First-principles data

SnGeSiN4 [P21/m] by PBE+D3(BJ) (remark: doubtful: it includes the strain energy of another functional's geometry) → energy of formation -0.33 eV per atom
AgCoAs4 [R-3m] by PBE → energy of formation 0.09 eV per atom
PtSrGe3 [I4mm] by PBEsol → energy of formation -0.67 eV per atom
Cd2MgZnSn4O12 [R3] by PBE → energy of formation -1.60 eV per atom
GeSi2N4 [Pm] by optB86b-vdW (remark: doubtful: it includes the strain energy of another functional's geometry) → energy of formation -0.87 eV per atom
GaSbTe3 [R3m] by LDA → energy of formation -0.14 eV per atom
ordered Mg0.5Cd0.5Cl2 [C2/m], free-standing 2D crystal, 1 layer by PBE+D3 (remark: doubtful: it includes the strain energy of another functional's geometry) → energy of formation -1.51 eV per atom
Al6CaSr3O13 [R3m] by PBEsol → energy of formation -3.05 eV per atom
beta-GaSe [P63/mmc] by LDA → energy of formation -0.55 eV per atom [expt.: GaSe (phase not stated): formation enthalpy -38.5 kcal/mol, or -0.835 eV/atom (298 K)]
MoPt2-type Ni2V by LDA → energy of formation -0.28 eV per atom
ordered PdCd1.5Hg0.5Al [Pm] by PBEsol → energy of formation -0.26 eV per atom
ordered Ge1.5Si1.5N4 [R-3m] by PBEsol → energy of formation -0.57 eV per atom
NbHf4C5 [I4/mmm] by PBEsol → energy of formation -0.96 eV per atom
Zr6PbSnO8F12 [F-43m] by PBEsol → energy of formation -3.40 eV per atom
MgZnTi2O6 [R3] by PBE → energy of formation -2.69 eV per atom
AlCuAg [I4mm] by PBE → energy of formation -0.11 eV per atom